Simulation summary

Formula & Space group & Case & experiment & Method & Remark & Result \\
\hline
α-Ge3N4 & - & +1.5% biaxial strain in the (0001) plane & - & LDA & doubtful & mh* (harmonic average over directions) 1.309 mₑ; E_strain 5.772 meV per atom \\
4H-SiC & P63mc, no. 186 & +1.5% biaxial strain in the (0001) plane, other dimensions held & unstrained SiC (4H, P63mc): hole mass = 1 m_e (density-of-states) & SCAN & - & mh* (harmonic average over directions) 0.574 mₑ \\
Sc5AlIn2N8 & P2, no. 3 & -1.5% biaxial strain in the (001) plane & - & PBE & - & mh* (harmonic average over directions) 0.519 mₑ \\
MgZnSe2 & P-4m2, no. 115 & +1% biaxial strain in the (100) plane & - & PBEsol & - & mh* (harmonic average over directions) 0.330 mₑ \\
GeSi3O8 & C2/m, no. 12 & +2% biaxial strain in the (100) plane, other dimensions held & - & PBEsol & - & mh* (harmonic average over directions) 1.270 mₑ; E_strain 13.40 meV per atom; half-trace of the in-plane stress tensor (compression negative) 13.15 GPa \\
Na3CuO3 & P42/mnm, no. 136 & - & - & LDA & doubtful & mh* (harmonic average over directions) 7.598 mₑ \\
BN & P-6m2, no. 187 & -3% biaxial strain in the (0001) plane & - & LDA & doubtful & mh* (harmonic average over directions) 0.839 mₑ \\
Cd3SeTe2 & Imm2 & +3.6% shear strain between [010] and [100] & - & PBEsol & - & mh* (harmonic average over directions) 0.127 mₑ; E_strain 1.135 meV per atom; σ_shear 0.321 GPa \\